| Crystal | Method | Result |
|---|---|---|
| cubic sodium fluoride (100)/cubic CsHgF<sub>3</sub>(100) heterojunction | r2SCAN+rVV10 with HSE06 band edges | valence band step from CsHgF<sub>3</sub> to NaF -1.87 eV; conduction band step from CsHgF<sub>3</sub> to NaF 4.64 eV |
| monolayer In2Se3-tet stacked on monolayer zirconium trisulfide | HSE06 with r2SCAN's spin-orbit shift | computed band gap E<sub>g</sub> of ZrS<sub>3</sub> 2.01 eV; computed band gap E<sub>g</sub> of In<sub>2</sub>Se<sub>3</sub>-tet 1.50 eV |